Formula, Symmetry, System, Theory, Remark, Result
ScRh4Cd3, I4/mmm, -, r²SCAN, -, magnetic moment per atom 0.0 μB per atom
Fe4CoAlB2, I4/mcm, -, r²SCAN, -, magnetic moment per atom 1.4 μB per atom
V2Ru3Be(110), P4/mmm, -, r²SCAN, -, work function Φ 4.8 eV
Ba2SrTeO6(01-12), R-3, -, "HSE06, as a correction to r2SCAN", from the mean of two faces 0.7 eV apart; about 1.2 eV less on a face of like energy, ionization energy (HSE06) 5.57 eV; E_vac − E_C (HSE06) 0.29 eV
Ti3NbC2, R-3m, S(i), r²SCAN, -, S binding energy (one added atom) 2.91 eV; ΔV on adding one S atom 14.2 Å³; change in total cell magnetisation on addition of one sulfur atom 0.00 μ_B
Ca2TiO4, I4/mmm, (211) surface, r²SCAN, -, surface energy per unit area 1.1 J/m^2
Cd3Zn2TeSe4, Imm2, Li(i), r2SCAN+rVV10, -, ΔV on adding one Li atom 19.0 Å³; change in total cell magnetisation on addition of one lithium atom 0.00 μ_B
behierite (TaBO4), -, -, r²SCAN, -, particle elongation (Gibbs–Wulff construction) 1; flatness of the equilibrium crystal habit 1.59; weighted surface energy of the Wulff shape 1.014 J/m^2; formation energy of a 5 nm nanoparticle -2.846 eV atom⁻¹; sphericity of the Wulff shape 0.83
MoAlGe(11-20), P3212, -, r²SCAN, -, surface energy per unit area 2.0 J/m^2
AgCd2GaTe2S2, Cm, -, HSE06, -, calculated E_gap 0.5 eV
In7CrV8O32, C2/m, -, HSE06, the magnetic order is undecided, magnetic moment per atom 0.1 μB per atom
MgZnSnO4, Imma, "Va(Zn)⁰, in the zinc-rich limit", r²SCAN, -, ΔE_f 7.3 eV
orthorhombic PbZrO3(001), -, -, "HSE06, as a correction to r2SCAN", from the mean of two faces 0.5 eV apart, E_vac − E_C (HSE06) 1.47 eV; ionization energy (HSE06) 5.40 eV
CdZn2Se2S, Cmc21, -, r2SCAN+rVV10, -, E_form -0.8 eV atom⁻¹
NaSn2S3, Immm, -, r2SCAN+rVV10, -, ρ_calc 4.45 g cm⁻³; energy relative to competing phases 55 meV per atom; cohesion energy 3.61 eV atom⁻¹; density of states at the Fermi level 0.29 per eV per atom
LaRhPdGe2(103), I-4m2, -, the study of adsorption in HSE06 (starting from r2SCAN's structures), -, CO adsorption energy (HSE06) -1.234 eV